ordered Hf0.5Zr0.5O2 [P-1], substitutional Pt impurity at the Hf site, atomically ordered alloy
functional: HSE06
remark: a charge may not be stable; the carriers may be the host's own
most positive thermodynamically stable charge state: 2 e